With DFT-LDA, we obtain for ReMoS3Te (No. 156) (P = 6 GPa) a calculated band gap of 0.0 eV. Calculations on Mo6B3C (Amm2) (-1.5% biaxial strain in the (001) plane, other dimensions held) with DFT (PBEsol) yield a calculated band gap of 0.0 eV. Calculations on Li2GeSe2Te (No. 44) (biaxial ε∥ = +1.5%, (001) plane) with AM05 yield a calculated band gap of 1.0 eV. With hybrid DFT (HSE06), we obtain for As2S2Te (No. 160) a calculated band gap of 1.2 eV. With TM, we obtain for Ba2PdCu (No. 38) a calculated band gap of 0.0 eV. Calculations on Hf2SnPtSe8 (No. 10) (+2.4% strain along [100], no Poisson relaxation) with SCAN+rVV10 yield a calculated band gap of 0.0 eV. Calculations on PtRh (No. 166) with hybrid DFT (HSE06) yield a calculated band gap of 0.0 eV. With r²SCAN+SOC, we obtain for BaAgZn2Ga (No. 44) (P = 2 GPa) a calculated band gap of 0.0 eV. With B3LYP, we obtain for cubic magnesium silicide (+3% equibiaxial strain in (110), other strain components zero) a calculated band gap of 1.0 eV. As measured, unstrained Mg2Si (cubic, Fm-3m) has a band gap of 0.77 eV. With HSE06+D3(BJ), we obtain for Zr3S3SeTe2 (No. 8) (biaxial ε∥ = +1.5%, (001) plane) a calculated band gap of 0.8 eV. With PBEsol+DMFT, we obtain for La2Co4Ge3As (No. 38) (cell parameters taken from La2Co4Sb3As) a calculated band gap of 0.0 eV. With revM11, we obtain for P2Se (No. 11) (+1.5% equibiaxial strain in (001), other strain components zero) a calculated band gap of 4.3 eV. With vdW-DF3-opt2, we obtain for Cu2IrAg (No. 47) a calculated band gap of 0.0 eV. With hybrid DFT (HSE06), we obtain for BaB2PbO6 (No. 148) a calculated band gap of 3.6 eV. Calculations on Ta3MoW4 (No. 123) with hybrid DFT (HSE06) yield a calculated band gap of 0.0 eV. With hybrid DFT (HSE06), we obtain for Ta4AuC2As (P-6m2) a calculated band gap of 0.0 eV. With B3PW91, we obtain for Al3PAsSb (No. 21) (-3% uniaxial deformation along [010]) a calculated band gap of 2.0 eV. With DFT-LDA, we obtain for Y4Se3SCl4 (Fmm2) (+2.25% shear strain between [100] and [001]) a calculated band gap of 2.1 eV. With hybrid DFT (HSE06), we obtain for SrSiP (No. 129) a calculated band gap of 0.0 eV. Calculations on Ba2AuAs (No. 160) with GW (G₀W₀@r²SCAN) yield a calculated band gap of 1.1 eV. With DFT-LDA, we obtain for ZrAl2Ga (No. 123) a calculated band gap of 0.0 eV. With DFT-LDA, we obtain for SbVO4 (No. 141) a calculated band gap of 1.6 eV. With DFT (r2SCAN), we obtain for Sc2S2Te (No. 164) a calculated band gap of 1.0 eV. Calculations on Li2GeMoN4 (No. 82) (biaxial ε∥ = -1%, (001) plane) with DFT (PBEsol) yield a calculated band gap of 1.6 eV. Calculations on C49 titanium disilicide (biaxial ε∥ = +2%, (100) plane) with hybrid DFT (HSE06) yield a calculated band gap of 0.0 eV. In the lab, unstrained TiSi2 (C49, Cmcm) shows a band gap of 0 eV (metallic, no gap). With hybrid DFT (HSE06), we obtain for ordered ZnS0.6Se0.4 (No. 5) a calculated band gap of 2.9 eV. With TM, we obtain for ZrNbAs (No. 139) (biaxial ε∥ = +1.6%, (001) plane) a calculated band gap of 0.0 eV. Calculations on ScInAl2N4 (C2/m) (+2% biaxial strain in the (001) plane, other dimensions held) with DFT (PBEsol) yield a calculated band gap of 1.9 eV. With DFT (PBEsol), we obtain for Pd5Hg (No. 12) a calculated band gap of 0.0 eV. Calculations on ScIn5N6 (No. 156) with TPSS yield a calculated band gap of 0.2 eV. With DFT (r2SCAN), we obtain for beta-yttrium disilicate (No. 12) a calculated band gap of 5.4 eV. With HSE12+SOC, we obtain for CsLi2VO4 (No. 121) a calculated band gap of 5.3 eV.